DFT results

- SnSi2Ge3 in No. 119: revPBE (remark: doubtful: the gap is so narrow that the bands may be crossed or inverted) theoretical band gap 0.06 eV